Simulation summary

r2SCAN+rVV10 gives a surface Hf atom (bonded to 6 O, and to O of the adsorbate; 3.3 Å below the adsorbate-free surface's top heavy atom) beside intact adsorbed CF3COOH on amorphous HfO2 with a surface OH density of 6.7 nm⁻² (coverage 0.84 per nm²) (remark: one small patch, and a learned potential made the glass; at best metastable, as a reacted form is lower; a bond of the surface opens) a shortest Hf-O bond distance of 1.99 Å, a largest bonded Hf–O distance of 2.26 Å and a distance from surface Hf to the bonded O atom of the adsorbate of 2.32 Å.